1. RbKSe2O8F2 in P1: HSE06 (remark: doubtful: it includes the strain energy of another functional's geometry) ΔH_mix relative to RbSeO4F (P-1) and KSeO4F (P-1) 0.905 meV/atom